DFT results

At the r2SCAN+U shifted to the HSE06 gap level, CrNb2O6 in P42/mnm shows a refractive index in the long-wavelength limit of 2.74, an ε$_{∞}$ of 7.51, a RI at 589 nm of 2.97, a birefringence in the long-wavelength limit of 0.472, a birefringence (λ = 589 nm) of 1.025 and a photon energy at which the direct absorption coefficient reaches 1 μm⁻¹ of 1.27 eV. According to r2SCAN shifted to the HSE06 gap+SOC, Bi(BF4)3 in P63/m has a refractive index in the long-wavelength limit of 1.47, an ε$_{∞}$ of 2.15, a RI at 589 nm of 1.48, a birefringence in the long-wavelength limit of 0.002, a birefringence (λ = 589 nm) of 0.002 and a V$_{d}$ of 59. At the r2SCAN shifted to the HSE06 gap level, Hf$_{2}$Pt$_{2}$GaSb in #122 shows a refractive index in the long-wavelength limit of 3.87, an ε$_{∞}$ of 15.0, a RI at 589 nm of 5.08, a birefringence in the long-wavelength limit of 0.009, a birefringence (λ = 589 nm) of 0.009 and a photon energy at which the direct absorption coefficient reaches 1 μm⁻¹ of 1.76 eV. According to r2SCAN+rVV10 shifted to the HSE06 gap, C$_{16}$H$_{36}$N$_{4}$NiO$_{4}$P$_{2}$S$_{4}$ in #2 has a refractive index in the long-wavelength limit of 1.68, an ε$_{∞}$ of 2.84, a RI at 589 nm of 1.71, a birefringence in the long-wavelength limit of 0.180, a birefringence (λ = 589 nm) of 0.204 and a V$_{d}$ of 34. At the r2SCAN shifted to the HSE06 gap level, Rb$_{2}$HgF$_{6}$ in #225 shows a refractive index in the long-wavelength limit of 1.73, an ε$_{∞}$ of 2.99, a RI at 589 nm of 1.85, a photon energy at which the direct absorption coefficient reaches 1 μm⁻¹ of 2.52 eV, a theoretical E$_{onset}$ − E$_{g}$ of 0.10 eV and a photon energy at which the direct absorption coefficient reaches 10 μm⁻¹ of 2.72 eV. At the r2SCAN shifted to the HSE06 gap level, AgCrF$_{7}$ in #62 shows a refractive index in the long-wavelength limit of 1.96, an ε$_{∞}$ of 3.84, a RI at 589 nm of 2.25, a birefringence in the long-wavelength limit of 0.436, a birefringence (λ = 589 nm) of 0.698 and a photon energy at which the direct absorption coefficient reaches 1 μm⁻¹ of 2.39 eV. According to r2SCAN shifted to the HSE06 gap, InGaS$_{3}$ in #169 has a refractive index in the long-wavelength limit of 2.34, an ε$_{∞}$ of 5.49, a RI at 589 nm of 2.46, a birefringence in the long-wavelength limit of 0.008, a birefringence (λ = 589 nm) of 0.015 and a V$_{d}$ of 15. At the r2SCAN shifted to the HSE06 gap level, Ba8Bi4O17 in Cm shows a refractive index in the long-wavelength limit of 2.19, an ε$_{∞}$ of 4.80, a RI at 589 nm of 2.46, a birefringence in the long-wavelength limit of 0.064, a birefringence (λ = 589 nm) of 0.217 and a photon energy at which the direct absorption coefficient reaches 1 μm⁻¹ of 1.91 eV. According to r2SCAN shifted to the HSE06 gap, Cd$_{3}$(SeO$_{3}$)$_{2}$Cl$_{2}$ in #12 has a refractive index in the long-wavelength limit of 1.88, an ε$_{∞}$ of 3.53, a RI at 589 nm of 1.92, a birefringence in the long-wavelength limit of 0.092, a birefringence (λ = 589 nm) of 0.099 and a V$_{d}$ of 32. At the r2SCAN shifted to the HSE06 gap level, AgCuAl$_{2}$O$_{4}$ in #187 shows a refractive index in the long-wavelength limit of 2.17, an ε$_{∞}$ of 4.69, a RI at 589 nm of 2.26, a birefringence in the long-wavelength limit of 0.163, a birefringence (λ = 589 nm) of 0.213 and a photon energy at which the direct absorption coefficient reaches 1 μm⁻¹ of 3.56 eV. At the r2SCAN+rVV10 shifted to the HSE06 gap level, CaPTe$_{3}$ in #14 shows a refractive index in the long-wavelength limit of 3.11, an ε$_{∞}$ of 9.70, a RI at 589 nm of 4.16, a birefringence in the long-wavelength limit of 0.172, a birefringence (λ = 589 nm) of 0.685 and a photon energy at which the direct absorption coefficient reaches 1 μm⁻¹ of 1.96 eV. According to r2SCAN+rVV10 shifted to the HSE06 gap, Tl2ReBr2F4 in C2/m has a refractive index in the long-wavelength limit of 1.99, an ε$_{∞}$ of 3.95, a RI at 589 nm of 2.04, a birefringence in the long-wavelength limit of 0.228, a birefringence (λ = 589 nm) of 0.262 and a V$_{d}$ of 23. At the r2SCAN shifted to the HSE06 gap+SOC level, Tl$_{4}$SrU$_{3}$O$_{12}$ in #229 shows a refractive index in the long-wavelength limit of 2.23, an ε$_{∞}$ of 4.99, a RI at 589 nm of 2.32, a V$_{d}$ of 18, a photon energy at which the direct absorption coefficient reaches 1 μm⁻¹ of 3.30 eV and a theoretical E$_{onset}$ − E$_{g}$ of 0.40 eV. At the r2SCAN+U+rVV10 shifted to the HSE06 gap level, Fe$_{2}$(NH$_{3}$)$_{10}$OCl$_{4}$·8NH$_{3}$ in #2 shows a refractive index in the long-wavelength limit of 1.58, an ε$_{∞}$ of 2.48, a RI at 589 nm of 1.60, a birefringence in the long-wavelength limit of 0.070, a birefringence (λ = 589 nm) of 0.084 and a V$_{d}$ of 36. According to r2SCAN shifted to the HSE06 gap, Rb$_{2}$(H$_{3}$PO$_{4}$)(SeO$_{4}$) in #7 has a refractive index in the long-wavelength limit of 1.54, an ε$_{∞}$ of 2.38, a RI at 589 nm of 1.56, a birefringence in the long-wavelength limit of 0.038, a birefringence (λ = 589 nm) of 0.039 and a V$_{d}$ of 70. According to r2SCAN shifted to the HSE06 gap, Na3Mg2TaO6 in C2/m has a refractive index in the long-wavelength limit of 1.79, an ε$_{∞}$ of 3.19, a RI at 589 nm of 1.81, a birefringence in the long-wavelength limit of 0.053, a birefringence (λ = 589 nm) of 0.057 and a V$_{d}$ of 41.